Simulation summary

Within harmonic transition-state theory on rev-vdW-DF2, RhCl(CO)2(a) → RhCl(CO)(a) + CO(a) on chlorine-precovered rhodium (111) at 6.0 Cl nm⁻² (A = 1.01 nm²) (remark: this method missed its lab check on clean surfaces' barriers; an adsorbed state may be short-lived; may be too fast, as any rise to the separated fragments isn't counted) is found to have a 200 °C forward rate constant, log10(k/s⁻¹) of 7.7, a 300 °C forward rate constant, log10(k/s⁻¹) of 8.6 and a 400 °C forward rate constant, log10(k/s⁻¹) of 9.2.
the reaction Ti(CH3CH(CH3)O)2* + H* → Ti(CH3CH(CH3)O)* + CH3CH(CH3)OH* on Si-terminated C49-TiSi2(021) (axes a < c < b) was studied in harmonic transition-state theory on optB88-vdW//rev-vdW-DF2 (remark: the same calculation in rev-vdW-DF2 missed its lab check on barriers; the surface itself rearranges; only an estimate, as no saddle converged), where its log10 of the forward rate coefficient in s⁻¹ per surface site at 200 °C, for unit coverages of the reactants equals -4.6, its log10 of the forward rate coefficient in s⁻¹ per surface site at 300 °C, for unit coverages of the reactants equals -1.3 and its log10 of the forward rate coefficient in s⁻¹ per surface site at 400 °C, for unit coverages of the reactants equals 1.1.
Within harmonic transition-state theory on rev-vdW-DF2, the reaction CH3* → CH2* + H* on Ir(211) (remark: this method missed its lab check on barriers) is found to have a 200 °C forward rate constant, log10(k/s⁻¹) of 12.1, a 300 °C forward rate constant, log10(k/s⁻¹) of 12.3, a 400 °C forward rate constant, log10(k/s⁻¹) of 12.5 and a log10 kb (s⁻¹ per site, unit coverages) at 300 °C of 7.8.
CH3N(ads) → CH2N(ads) + H(ads) on Ni-terminated δ-Ni2Si(100) (axes b < a < c) was studied in harmonic transition-state theory on r²SCAN+rVV10//rev-vdW-DF2 (remark: the same calculation in rev-vdW-DF2 missed its lab check on barriers), where its 200 °C forward rate constant, log10(k/s⁻¹) equals 6.8, its 300 °C forward rate constant, log10(k/s⁻¹) equals 7.8, its 400 °C forward rate constant, log10(k/s⁻¹) equals 8.5 and its log10 kb (s⁻¹ per site, unit coverages) at 300 °C equals 8.8.
Within harmonic transition-state theory on optB88-vdW//rev-vdW-DF2, the surface step WCl5* + H* → WCl4* + HCl* on the (110) face of tungsten (remark: the same calculation in rev-vdW-DF2 missed its lab check on barriers; the barrier may be far too high, as the path may not begin at the reactant's lowest pose; only an estimate, as no saddle converged) is found to have a log10 of the forward rate coefficient in s⁻¹ per surface site at 200 °C, for unit coverages of the reactants of -9.0, a log10 of the forward rate coefficient in s⁻¹ per surface site at 300 °C, for unit coverages of the reactants of -4.7, a log10 of the forward rate coefficient in s⁻¹ per surface site at 400 °C, for unit coverages of the reactants of -1.6 and a log10 kb (s⁻¹ per site, unit coverages) at 300 °C of 7.0.
the reaction AlH(CH3)Cl* → AlHCl* + CH3* on Al-terminated θ-CuAl2(001) was studied in harmonic transition-state theory on RPBE//rev-vdW-DF2, where its 200 °C forward rate constant, log10(k/s⁻¹) equals 5.4, its 300 °C forward rate constant, log10(k/s⁻¹) equals 6.5, its 400 °C forward rate constant, log10(k/s⁻¹) equals 7.4, its log10 kb (s⁻¹ per site, unit coverages) at 300 °C equals 7.2 and its log10 of the reaction probability per incident gas molecule at 300 °C equals -1.2.
Within harmonic transition-state theory on optB88-vdW//rev-vdW-DF2, the reaction CCCCC* → CCC* + C2* on Ni/Si-terminated NiSi(111) (remark: the same calculation in rev-vdW-DF2 missed its lab check on barriers; the surface itself rearranges) is found to have a 200 °C forward rate constant, log10(k/s⁻¹) of -0.2, a 300 °C forward rate constant, log10(k/s⁻¹) of 2.3 and a 400 °C forward rate constant, log10(k/s⁻¹) of 4.0.
Within harmonic transition-state theory on RPBE//rev-vdW-DF2, scission of surface-bound CCCHCHCCO into surface-bound CCHCHCC and CO on Mo(111) (remark: the saddle has no imaginary mode on a rigid slab) is found to have a 200 °C forward rate constant, log10(k/s⁻¹) of 6.7, a 300 °C forward rate constant, log10(k/s⁻¹) of 7.9 and a 400 °C forward rate constant, log10(k/s⁻¹) of 8.7.
the splitting of the adsorbed acetylacetonate complex RuO(acac) into surface-bound Ru(acac) and O species on Ru(10-11) (acac: acetylacetonate) was studied in harmonic transition-state theory on RPBE//rev-vdW-DF2, where its 200 °C forward rate constant, log10(k/s⁻¹) equals 10.3, its 300 °C forward rate constant, log10(k/s⁻¹) equals 10.8 and its 400 °C forward rate constant, log10(k/s⁻¹) equals 11.1.
the bond scission of adsorbed CH3C(CH2)NC that gives CH3C(CH)NC* and H* on nickel (111) was studied in harmonic transition-state theory on r²SCAN+rVV10//rev-vdW-DF2 (remark: the same calculation in rev-vdW-DF2 missed its lab check on barriers), where its 200 °C forward rate constant, log10(k/s⁻¹) equals 7.4, its 300 °C forward rate constant, log10(k/s⁻¹) equals 8.5, its 400 °C forward rate constant, log10(k/s⁻¹) equals 9.4 and its log10 kb (s⁻¹ per site, unit coverages) at 300 °C equals 5.8.
SiF3* ⟶ SiF2* + F* at the Si-terminated (011) facet of IrSi (lattice constants b < a < c) was studied in harmonic transition-state theory on rev-vdW-DF2 (remark: this method missed its lab check on barriers), where its 200 °C forward rate constant, log10(k/s⁻¹) equals 10.4, its 300 °C forward rate constant, log10(k/s⁻¹) equals 10.7, its 400 °C forward rate constant, log10(k/s⁻¹) equals 10.9 and its log10 kb (s⁻¹ per site, unit coverages) at 300 °C equals 6.7.
the reaction TaF5* + H* → TaF4* + HF* on Si-terminated TaSi2(10-12) was studied in harmonic transition-state theory on r²SCAN+rVV10//rev-vdW-DF2 (remark: the same calculation in rev-vdW-DF2 missed its lab check on barriers; the barrier may be too low, as DFT didn't follow the whole path), where its log10 of the forward rate coefficient in s⁻¹ per surface site at 200 °C, for unit coverages of the reactants equals -6.5, its log10 of the forward rate coefficient in s⁻¹ per surface site at 300 °C, for unit coverages of the reactants equals -3.1, its log10 of the forward rate coefficient in s⁻¹ per surface site at 400 °C, for unit coverages of the reactants equals -0.7 and its log10 kb (s⁻¹ per site, unit coverages) at 300 °C equals 6.0.